{"compound": "paradamite (Zn₂(AsO₄)(OH))", "system": "CB electrons", "method": "HSE06 + SOC", "thermopower at 900 K for a doping level of 1e+18 cm⁻³ [uV/K]": -509, "thermopower at 900 K for a doping level of 1e+19 cm⁻³ [uV/K]": -313, "thermopower at 900 K for a doping level of 1e+20 cm⁻³ [uV/K]": -136}
{"compound": "Be₂TeS", "space_group": "I4̄2d, #122", "method": "DFT (r2SCAN)", "strongest IR peak position [cm-1]": 506, "band strength A of the most intense IR absorption [km/mol]": 1372, "total integrated IR intensity [km/mol]": 2054, "max. polar LO freq. [cm-1]": 578}